Q: What does DFT-r2SCAN give for phosphorus trapped by the carbon vacancy in hexagonal tungsten carbide (WC) in P-6m2 (P next to 6 W and 8 C)?
A: The smallest ħω of the three localized P modes in a rigid host lattice is 62 meV, the P vibrational energy ħω (middle of three modes, frozen host lattice) is 62 meV and the highest vibrational mode energy ħω of P (host atoms fixed) is 67 meV.